{"formula": "iridarsenite (iridium diarsenide)", "xc": "DFT (r2SCAN)", "remark": "without LO-TO splitting", "maximum zone-center phonon frequency (no LO-TO splitting) [cm⁻¹]": 318}